First-principles data

Compound, Space group, Case, Method, Remark, Result
VTaK2S6, P4/mmm, -, DFT (LDA), -, density ρ 4.061 g/cm³; mean nearest-neighbour (NN) spacing 2.510 Å; a-axis length 4.697 Å; c-axis length 9.312 Å; average distance from the V site to its 6 nearest neighbors 2.323 Å
TaGaBa2O6, P4/mmm, -1.2% biaxial strain parallel to (100), DFT-PBEsol, without LO-TO splitting, highest-frequency Γ mode without LO–TO splitting 733 cm^-1
Sn2LaCsO6, I-42m, -, DFT-PBEsol, -, electron band mass 0.31 m₀
AgPd2AuSb2, P3m1, -, DFT-PBEsol, -, E_f -0.14 eV per atom
W3NbS2Se6, P3m1, -, r²SCAN+D3(BJ), -, E_f -0.77 eV per atom
CaZrCo4Si4, C2/m, -0.75% uniaxial strain along [010], DFT-PBEsol, -, first-shell Zr bond distance (max.) 3.068 Å; average transverse strain 0.223 %
HfSiC2, P63mc, -, HSE06@PBE, -, calculated lowest direct band-gap energy E_dir 1.922 eV
Al8As7Bi, Pmm2, -, HSE06@PBE, -, calculated lowest direct band-gap energy E_dir 1.272 eV
NbTaLi16P8O, R3, +1% biaxial strain parallel to (0001), DFT-PBEsol, -, calculated lowest direct band-gap energy E_dir 1.869 eV
Sn3GeSi3, Cm, -, DFT-r2SCAN, -, min. Sn–1NN distance 2.576 Å; first-shell Sn bond distance (max.) 2.828 Å
VZrHf2S8, P-3m1, -, DFT-HSE06, -, largest atomic spin magnetic moment 1.088 μ_B
Al2Se2Te, R3m, -, PBE+D3(BJ), -, E_f -0.60 eV per atom